| Crystal | Symmetry | Case | Theory | Remark | Result | expt. |
|---|---|---|---|---|---|---|
| YMnSiN | P4/nmm, no. 129 | - | LDA | - | magnetic moment 0.3 μB per atom | - |
| IrCo2Ga | F-43m | (110) surface, 4.1 Å film | vdW-DF | doubtful: it includes the strain energy of another functional's geometry | surface energy σ 1.6 J/m^2 | - |
| (110)-oriented In3Te surface | P4/mmm, no. 123 | film thickness 13.9 Å | SevenNet-l3i5 (machine-learned potential) | - | surface energy σ 0.2 J/m^2 | - |
| NiRh2S4 | I41/amd, no. 141 | substitutional Bi on the Ni site, 1 out of 4 | PBEsol | - | electronic density of states near the Fermi level (within about 0.4 eV) 0.509 states/eV per atom | - |
| CuInSeS | Cc | - | PBE0-1/3 | - | cell volume per atom 23 Å³/atom | - |
| Hf4SiGe3 | Pm-3m | - | r²SCAN | - | cell volume per atom 20 Å³/atom | - |
| Al8PAs6Sb | Pmm2, no. 25 | - | HSE06 | - | computed width of the largest electronic gap close to EF 1.636 eV; computed E_LUMO − E_HOMO 1.636 eV | - |
| Sr5Sn2 | - | (001) surface slab, approximately 8 Å thick, with Pb on the outermost Sn sites | LDA | - | E_vac − EF 2.3 eV | - |
| Y3N2 | R-3m, no. 166 | neutral C interstitial defect, supercell size: 35 atoms, chemical potential limit: N-rich | r²SCAN | - | formation energy -1.0 eV | - |
| Ba3Mg4La | P4/mmm, no. 123 | - | PBEsol | - | incompressibility 21 GPa | - |
| Cd2Zn4S5Se | Cm | neutral Cd vacancy (next to 2 S and 2 Se), 36-atom cell, from the pure elements | PBEsol | - | formation energy 2.8 eV | - |
| (001)-oriented TaVSi surface | Pnma, no. 62 | film thickness 3.9 Å | LDA | - | E_vac − EF 4.4 eV | - |
| BaPt | P63/mmc, no. 194 | substitutional Al on the Pt site, 6.25% Al-doped | HSE06 | - | computed E_LUMO − E_HOMO 0.000 eV | - |
| (10-10)-oriented Pd2NiAu surface | R-3m, no. 166 | film thickness 4.0 Å | HSE06 | - | E_vac − EF 4.9 eV | - |
| barium silicide | P6/mmm, no. 191 | substitutional Cs on the Ba site, 1 out of 12 | PBEsol | - | electronic density of states near the Fermi level (within about 0.4 eV) 0.530 states/eV per atom | - |
| YZrAs | P4/nmm, no. 129 | - | PET-OMAD-S (machine-learned potential) | - | lowest optical phonon frequency at Γ (imaginary shown as negative) 112.6 cm^-1 | - |
| Cs4TeHI | I4mm, no. 107 | - | r²SCAN | - | incompressibility 11 GPa | - |
| Ti3Mo3Ru7 | R3m, no. 160 | substitutional Hf on the Mo site (next to 4 Mo and 12 Ru), 1 out of 12 | r2SCAN+SOC | - | energy of substitution -2.1 eV | - |
| BaCaZnBi2 | Cmc21 | (100) surface, 7.1 Å film | HSE06 | - | computed band gap Eg 0.6 eV | - |
| L12 Ni3Sn | Pm-3m | Lu substituting for Sn, 1 in 8 | optB88-vdW | - | electronic density of states near the Fermi level (within about 0.4 eV) 0.866 states/eV per atom | - |
| MnNi2Zn | Fm-3m | (110) surface, 6.0 Å film | HISS | - | electronic density of states near the Fermi level (within about 0.2 eV) 0.259 states/eV per atom; largest atomic spin magnetic moment 4.319 μ_B | - |
| CaSn4Se6 | Cmm2, no. 35 | - | HSE06 | - | electronic density of states near the Fermi level (within about 0.4 eV) 0.312 states/eV per atom | - |
| Sr8Pd5Au | I-4 | neutral Au-on-Pd antisite (site 2 of 2), 28-atom cell, from the pure elements | rev-vdW-DF2 | doubtful: it includes the strain energy of another functional's geometry | formation energy -0.3 eV | - |
| MgNi2P2 | I4/mmm, no. 139 | substitutional Mn on the Ni site, 1 out of 10 | PBEsol | - | electronic density of states near the Fermi level (within about 0.4 eV) 0.445 states/eV per atom | - |
| CaCo6As4 | P-6m2 | Rh substituting for Co (11-fold site), 1 in 18 | r²SCAN | - | lattice parameter a 6.787 Å; c-axis lattice parameter 3.629 Å; avg. dopant–NN distance (11 neighbors) 2.636 Å; relative change in volume per atom 1.145 % | - |
| MgPbS2 | C2/m | - | r²SCAN | - | heat of formation -1.1 eV/atom | - |
| Mg2Ru2Sn | - | (100) film, about 10 Å thick (on the ordered crystal's own axes), with Ag for the outermost Mg | HSE06 | doubtful: the cells may be in different spin or electronic states, so their differences needn't come from the stated change | electronic density of states near the Fermi level (within about 0.2 eV) 0.369 states/eV per atom | - |
| (0001)-oriented Rh2Cu2Zn3 surface | R-3m, no. 166 | film thickness 18.1 Å | MS-PBEl | doubtful: it includes the strain energy of another functional's geometry | surface energy σ 1.5 J/m^2 | - |
| CaAuAl | Pnma | - | r2SCAN+SOC | - | electronic density of states near the Fermi level (within about 0.4 eV) 0.408 states/eV per atom | - |
| chalcopyrite silver aluminum ditelluride | - | substitutional Fe on the Al site, 25% Fe-doped | HSE06 | - | computed width of the largest electronic gap close to EF 0.926 eV; computed E_LUMO − E_HOMO 0.926 eV; net magnetic moment of the simulation cell (spin only) 5 μ_B; largest atomic spin magnetic moment 3.853 μ_B | undoped AgAlTe2 (chalcopyrite, I-42d): band gap 2.27 eV (direct) |
| SnGe3Te4 | Pm, no. 6 | neutral Te-on-Ge antisite defect (site 2 of 3), supercell size: 32 atoms | r2SCAN+rVV10 | - | average outward displacement of the defect's nearest neighbors 0.291 Å; maximum atomic displacement in the host lattice 0.401 Å | - |
| Hf3TaSe8 | - | neutral Ta-on-Hf antisite defect (site 2 of 2) in a sheet, supercell size: 36 atoms | HSE06 | - | electronic density of states near the Fermi level (within about 0.4 eV) 0.206 states/eV per atom | - |